Simulation summary

crystal & symmetry & theory & remark & ΔH$_{mix}$ relative to Cu$_2$CdGeS$_2$Se$_2$ (Fmm2) and Cu$_2$CdGeTe$_2$Se$_2$ (Fmm2) [meV per atom] \\
\hline
Cu2CdGeTeSSe2 & Cm & PBEsol+D3 & doubtful: it includes the strain energy of another functional's geometry & -1.740 \\